Computed values

compound & space group & system & functional & density of states within about 0.4 eV of the Fermi energy [states/eV per atom] \\
\hline
Y-Rh-Au-Ag compound YRhAuAg & Pmmm & Ag_Rh× center, supercell size: 32 atoms & r2SCAN+SOC & 0.387 \\
hafnium niobium aluminum carbide (HfNb7Al2C6) & P3m1 & Hg_Al center (next to 6 Al and 6 Nb), x_Hg = 25% & DFT-LDA & 0.284 \\
hafnium ruthenium germanide (HfRuGe) & Cc & Sn_Ge center (next to 3 Hf and 6 Ru), 1 in every 12 substituted & BEEF-vdW & 0.393 \\
Ni-Al compound NiAl12 & Im-3 & Al_Ni× center, supercell size: 52 atoms & HSE06 hybrid DFT & 0.320 \\